Formula & Space group & Case & Functional & Remark & Result \\
\hline
layered hexagonal AlN with buckling suppressed by constraint & - & epitaxially strained to the (0001) plane of the wurtzite phase at -3% biaxial strain & DFT-PBEsol & the same calculation in HSE06 missed its lab check & calculated electronic band gap 3.77 eV \\
amorphous gallium zinc oxide with an atomic Ga:Zn ratio of 1:2 & - & O atom (bonded to 1 Ga and 2 Zn; to 1 Ga and 3 Zn without the defect; 3.08 Å from the defect) at an O vacancy (charge +2; the missing O was bonded to 2 Ga and 2 Zn; nearest metals Ga at 2.1 Å, Zn at 2.4 Å, Zn at 2.8 Å, Ga at 3.0 Å and Zn at 3.4 Å) & LAK on r2SCAN geometries & such values missed their lab check; a learned potential made the glass; includes a lasting rearrangement of the glass & ¹⁷O quadrupolar coupling constant C_Q 2.78 MHz \\
a single Ru adatom on Ta(110) with Zr in a quarter of its top layer & - & - & r2SCAN+rVV10 & the slab's magnetism may be an artefact; the added element's arrangement is assumed & nearest Ta neighbor distance at the minimum-energy binding site 2.43 Å; adsorption height at the most stable site, measured from the clean surface's topmost atom 1.38 Å; Bader charge at the lowest-energy site -1.12 e; absolute Hirshfeld spin moment of the adatom at its most stable site 0.00 μB \\
amorphous indium zinc oxide with an atomic In:Zn ratio of 1:1 & - & In atom (with a share of the trapped electrons; neighbours O at 2.17, 2.18, 2.19, 2.49 and 2.53 Å; nearest metal Zn at 2.98 Å; 1.95 Å from the defect) at an O vacancy (charge 0; the missing O was bonded to 2 In and 2 Zn; nearest metals Zn at 1.6 Å, In at 2.0 Å, Zn at 2.1 Å, In at 2.3 Å and Zn at 3.4 Å) & DFT-r2SCAN & such values missed their lab check, which had only other elements; a learned potential made the glass; it may ionize in a larger cell & quadrupole coupling constant C_Q of ¹¹⁵In 197 MHz; quadrupolar asymmetry parameter η_Q 0.18 \\
β-phase Si3N4(0001) covered by 6.0 OH and 6.0 NH per nm² & - & reaction aniline → NHPh* + H* (by N-H scission, opening one of the surface's Si-N bonds), lateral cell area: 1.50 nm² & ωB97M-V//r2SCAN+rVV10 & not checked against measurements; the slab has a lower form & energy change of reaction from isolated reactants to adsorbed products 0.97 eV \\
polar orthorhombic (Pca21) Hf0.5Zr0.5O2 with La on 6.25% of the cation sites and compensating vacancies on 1.56% of the O sites & - & clamped to the polar phase's (001) plane at +3% biaxial strain, in its own lowest orientation, one quasi-random Hf15Zr15La2O63 cell & r2SCAN+rVV10 & - & volume per cation 35.35 Å^3; mean of the two in-plane normal stresses (positive in tension) 7.7 GPa \\
amorphous HfO2 film on amorphous Al2O3 & - & Hf atom (bonded to 6 O at 2.04 to 2.24 Å; 2.3 Å from the defect's centre; 3.7 Å into the amorphous HfO2 from the interface) at an O vacancy (charge +1; spin moment 1 μB; 4.1 Å into the amorphous HfO2 from the interface) in a stack & PBEsol ΔSCF on HSE06 geometries & atoms' shifts narrowly missed their lab check; one small model of the interface; includes a wider rearrangement of the stack; includes a move of the unpaired electrons, which photoemission may not show; the frozen core made Hf's shifts 21% too large in test molecules & core-hole screening part of the hafnium 4f XPS peak shift from the mean position inside the defect-free amorphous HfO2 layer -0.56 eV \\
a-InGaZnO (In:Ga:Zn = 1:1:2) & - & O atom (bonded to 1 In, 1 Ga and 2 Zn; to 1 In, 1 Ga and 1 Zn without the defect; 2.98 Å from the defect) at interstitial H (charge -1; as H on metal; nearest metals Ga at 1.6 Å, Zn at 2.1 Å, Zn at 3.0 Å, In at 3.2 Å and Zn at 3.3 Å) & DFT-r2SCAN & not checked against measurements; a learned potential made the glass; usually not the lowest form at this charge; includes a lasting rearrangement of the glass; without the cell's charged background, about 0.2 eV higher per unit of positive charge; with the core hole its sign may differ & initial-state O 1s core-level binding energy shift relative to the O average in the defect-free film -0.09 eV; change in the atom's initial-state O 1s binding energy on introducing the defect 0.28 eV \\
thermal ALD Rh on Rh(111), pulse sequence RhH(PF3)4 → O2 → H2 & - & doses: 10 Pa for 2 s then 100 Pa for 10 s then 100 Pa for 10 s, with 5 s purges & a mean-field microkinetic model on optB88-vdW//rev-vdW-DF2 (worse than guessing on published processes) & this model missed its lab check; self-limited growth; the precursor alone deposits more if its residues can form a compound; growth that counts as self-limited may still rise with the dose & net Rh GPC at 300 °C 22 atoms/nm²; net Rh GPC at 400 °C 4.0 atoms/nm² \\
a-InGaZnO (In:Ga:Zn = 10:1:1) & - & H atom (of a hydroxyl; nearest O at 0.986 and 2.76 Å; its O has In at 2.15 Å (which has 5 O), In at 2.17 Å (6 O), In at 2.35 Å (5 O)) at interstitial H (charge -1; as a hydroxyl; nearest metals In at 2.4 Å, In at 2.5 Å, In at 2.6 Å, In at 2.7 Å and In at 2.9 Å) & LAK on r2SCAN geometries & such values missed their lab check, which had only other elements; a learned potential made the glass; the structure isn't a minimum in HSE06; it may ionize in a larger cell; metals trap two of the electrons, and in HSE06 such forms are almost never as stable as charge +1; includes a lasting rearrangement of the glass & ²H quadrupole coupling constant C_Q 0.234 MHz; quadrupolar asymmetry parameter η_Q 0.08 \\
the gas-phase dissociation ZnMe(CH2Ph)⁺ → Zn(CH2Ph) + CH3⁺ & - & - & ωB97M-V//ωB97X-D3(BJ) & not checked against measurements & 0 K dissociation energy 5.24 eV \\
the reaction AlH(CH3)2* → AlH(CH3)* + CH3* on Al-terminated θ-CuAl2(001) precovered with 21.9 Cu per nm² & - & 1.46 nm² cell & rev-vdW-DF2 & this method missed its lab check on clean surfaces' barriers; the surface itself rearranges; the layer rearranges into a lower form than its reference; it may split as it lands; the layer has a lower arrangement that the search missed; counts from the reactant's rearranged layer; the top may be too high, as its layer is in a higher form than the reactant's; the layer is metastable & reaction barrier measured from the adsorbed reactant 0.58 eV \\
a-SiO2 (4.1 OH/nm²) & - & C atom (in C3H10N, which has no bond to the surface; bonded to 2 H, N and C) of reacted HNEtMe (turned into C3H10N (with H from the slab, with no bond to the surface)), adsorbed at a surface density of 0.69 × 10¹⁴ per cm² & HSE06 ΔSCF on r2SCAN+rVV10 geometries & not checked against measurements; one small patch, and a learned potential made the glass; the surface is metastable, as it has a lower form; other products may be lower & core-level C 1s binding-energy shift (relative to C bonded to 2 H, N and C in gaseous HNEtMe) 0.80 eV \\
B–Cl bond scission of BCl* to B* + Cl* over Ni(111) & - & - & rev-vdW-DF2 & - & stretched B-Cl bond length in the TS geometry (bond breaking) 2.30 Å; imaginary frequency of the transition state (magnitude, rigid slab) 148 cm⁻¹; net QTAIM charge on the adsorbate in the transition state -0.23 e; ZPVE correction to the forward barrier height -0.02 eV \\
the aqueous conversion of [Mn(C3H4N2)(OH)(H2O)4]⁺ (octahedral, sextet, ligand bound by 1 ring N, protonated at ring N) to [Mn(C3H3N2)(H2O)5]⁺ (octahedral, sextet, ligand bound by 1 ring N) & - & balanced by liquid water; ligand, in any protonation state: pyrazole & ωB97M-V/SMD//B3LYP-D4 with 12 explicit outer waters and a learned potential's vibrations & not checked against measurements; unsure by about 10 kJ/mol & standard free energy change ΔG° at 25 °C 12.0 kJ mol⁻¹ \\
CsCl-type OsAl(110) with 15.7 O atoms per nm², deposited at random and annealed & - & mean of 2 samples, 102 Å² surface cell & LAK + Boltzmann transport & the same calculation in r2SCAN missed its lab check on pure metals; the bare face reconstructs in this cell & 1 - p (0 for a specular surface) 0.710; surface-scattering contribution to the resistivity–thickness product per surface, thick-film limit, averaged over current directions 7.86 μΩ cm nm; Δρ·d per surface, thick-film limit, I ∥ [001] 4.13 μΩ cm nm; Δρ·d per surface, thick-film limit, I ∥ [1-10] 11.59 μΩ cm nm \\
bare (0001) face of ruthenium & - & reaction RuO4 → RuO3* + O* at a full inhibitor layer of methanesulfonic acid (bound by MeSO3H → CH3SO3* + ½ H2; 5.7 per nm²), lateral cell area: 1.57 nm² & r2SCAN+rVV10 & includes a rearrangement of the surface; the inhibitors move aside, over an unknown barrier & Bader charge on the reacting O atom in the transition state -0.89 e \\
interstitial fluorine at the (103)/[010] symmetric tilt boundary in WSi2 (C11b structure) & - & most stable site, solute coverage of 1 atom per 1.00 nm² & DFT-r2SCAN & - & minimum F-Si distance from the solute 1.63 Å; minimum F-W distance from the solute 2.04 Å; Bader charge of the fluorine solute -0.98 e; Voronoi atomic volume of segregated F 11.0 Å^3 \\
monoclinic HfO2 & P21/c & N on O's site, on the O site with 3 Hf neighbours at a mean 2.08 Å, net spin 1 μB at charge +2 and 0 μB at charge +1, in a metastable form at charge +2 & HISS & one charge is never the lowest (negative U) & ΔQ (+2/+1) 2.74 amu^½ Å; peak atomic displacement for the +2/+1 charge-state pair 0.17 Å \\
an S vacancy near the interface of amorphous HfO2 on monolayer WS2 & - & 1.5 Å into the monolayer WS2 from interface 1, total charge 0, reaction: the S vacancy + H2 → 2 H on its cations & HISS & one path at one site in one model; not checked against measurements & ΔE = E_final − E_initial -0.71 eV \\
a-InGaZnO (In:Ga:Zn = 1:2:1) & - & Zn atom (bonded to 4 O; 3.56 Å from the defect) at interstitial H (charge -1; as H on metal; nearest metals Zn at 1.6 Å, In at 2.2 Å, Ga at 2.2 Å, Ga at 3.3 Å and Zn at 3.6 Å) & LAK on r2SCAN geometries & such values missed their lab check; a learned potential made the glass; usually not the lowest form at this charge; includes a lasting rearrangement of the glass & nuclear quadrupole coupling constant C_Q of ⁶⁷Zn -10.5 MHz \\
abstraction reaction AlF3 + SiCl3 → AlF2 + SiCl3F in the gas phase & - & - & transition-state theory with Eckart tunneling on CCSD(T)//ωB97X-D3(BJ) & this method's rates of abstraction were about tenfold off measurements; a lower saddle may exist & log10 rate constant (cm3 molecule-1 s-1, 100 °C, high-P limit) -18.6; log10 rate constant (cm3 molecule-1 s-1, 200 °C, high-P limit) -17.7; log10 rate constant (cm3 molecule-1 s-1, 300 °C, high-P limit) -17.2; log10 rate constant (cm3 molecule-1 s-1, 400 °C, high-P limit) -16.7 \\
aqueous cleavage of the Si-O bond of Si(OH)-O at a bridgehead of the cage Si(OSiH2O)3SiH (a cluster model of SiO2) by OH⁻ & - & 3 extra explicit H2O, [etchant] = 1 M, associative pathway & ωB97M-V/SMD//B3LYP-D4 & this method missed its lab check & Gibbs free energy of the reactant complex relative to the separated reactants at 25 °C -17.7 kJ mol⁻¹; Gibbs free energy of the first transition state (Si-O bond formation and 2 H transfers) relative to the separated reactants at 25 °C 45.6 kJ mol⁻¹; G_rel of the intermediate (adduct, 25 °C, separated reactants as reference) 0.6 kJ mol⁻¹; G_rel(TS2) at 25 °C (Si–O bond rupture, isolated reactants = 0) 16.8 kJ mol⁻¹; relative free energy of the product complex (PC) at 25 °C, with the sum of the isolated reactants set to zero -23.5 kJ mol⁻¹ \\
hcp Ru(0001)–hcp Ru(0001) contact with a rock-salt TiC(001) interlayer 4 atomic layers thick & - & bottom-to-top order, 15:10:15 commensurate interface supercell (surface cells per layer), max. strain 1.8%, layer-to-layer twist of close-packed rows 4°, then 4° & DFT-r2SCAN & an idealized interface & lower Ru/TiC interfacial interlayer spacing 2.09 Å; smallest ruthenium-carbon distance between the lower Ru and the TiC 2.05 Å; smallest ruthenium-titanium distance between the lower Ru and the TiC 2.46 Å \\
reaction Ir(MeCp)* + H* → Ir* + MeCpH* on Ir(211) & - & MeCpH: 1-methylcyclopentadiene & optB88-vdW//rev-vdW-DF2 & the same calculation in rev-vdW-DF2 missed its lab check; the saddle is only one stage's, and another may be higher; the barrier may be too low, as DFT didn't follow the whole path; DFT didn't follow the whole path & transition-state energy relative to the separately adsorbed reactants 1.47 eV \\
zinc-blende silicon carbide & - & bromine at the carbon position (BrC) & DD-RSH-CAM + a hydrogenic model with r2SCAN's band mass & - & (+/0) charge transition level above the VBM 2.40 eV; (+/0) charge transition level below the CBM 0.04 eV \\
bare anatase TiO2(101) & - & ordered monolayer of the phosphonic acid C11H25O3P (R-PO(OH)2 → RPO3H* + H*, R = undecyl, H* on a surface anion), 2.58 molecules per nm², 1 per cell & rev-vdW-DF2 & this kind of calculation missed its lab check; such changes were mostly too negative & change in work function after coating, taken as the vacuum-level step with band bending neglected -1.30 eV \\
gas-phase reaction Ti(MeCp)(OiPr)3 → Ti(MeCp)(OiPr)2 + OiPr & - & - & a collision-limit estimate on ωB97M(2)//PBE0-D3(BJ) & not checked against measurements & upper-bound log10 k(p→∞) at 200 °C, with k in s⁻¹ -21.6; upper-bound log10 k(p→∞) at 300 °C, with k in s⁻¹ -14.3; upper-bound log10 k(p→∞) at 400 °C, with k in s⁻¹ -9.1 \\
adsorbate-free Mo (110) facet & - & O atom (in ClMoO; bonded to Mo, and to 3 Mo of the surface) of reacted MoOCl4 (split into ClMoO (on Mo) and 3 × Cl (on Mo)), adsorbed at a surface density of 0.89 × 10¹⁴ per cm² & r2SCAN+rVV10 & other products may be lower & internuclear distance of the oxygen-molybdenum bond 2.08 Å; d_min(O_ads–Mo_surf) 2.11 Å; maximum bond length r_max(O–Mo_surf) 2.19 Å; vertical position with respect to the top non-H surface atom prior to adsorption 1.4 Å \\
gas-phase reaction HF + Si(OH)(OSiH3)3 → H2O + SiF(OSiH3)3 & - & second reactant: a molecular model of a lone silanol; surface modeled: silica & ωB97X-D3(BJ) & - & ΔS‡ (298 K, 1 bar, singlet path, vs. separated reactants) -180.6 J/(mol K); ZPE contribution to ΔH‡ relative to the separated reactants on the singlet surface 8.7 kJ mol⁻¹ \\
aqueous equilibrium [SiF4(OH)]⁻ + HF ⇌ [SiF5(H2O)]⁻ & - & - & DLPNO-CCSD(T)/CBS//B3LYP-D4 plus ωB97M-V/SMD solvation with no outer waters & not checked against measurements, and ωB97M-V/SMD's mean absolute error on binding constants is 8.1 log units & base-10 logarithm of the equilibrium constant at 25 °C 3.3 \\
amorphous gallium zinc oxide with an atomic Ga:Zn ratio of 1:1 & - & Ga atom (neighbours O at 1.84, 1.85, 1.86 and 1.89 Å; nearest metal Zn at 3.18 Å; 4.83 Å from the defect) at an O vacancy (charge +1; the missing O was bonded to 1 Ga and 3 Zn; nearest metals Ga at 1.8 Å, Zn at 2.1 Å, Zn at 2.7 Å, Ga at 2.8 Å and Zn at 3.1 Å) & LAK on r2SCAN geometries & not checked against measurements; a learned potential made the glass; the isotropic part lacks core polarization; this form is never the stable one in HSE06 & isotropic hyperfine parameter for ⁶⁹Ga 80.7 MHz; principal ⁶⁹Ga hyperfine coupling constant of smallest magnitude 76.6 MHz; ⁶⁹Ga HFC tensor principal value of intermediate magnitude 77.1 MHz; principal ⁶⁹Ga hyperfine coupling constant of largest magnitude 88.4 MHz \\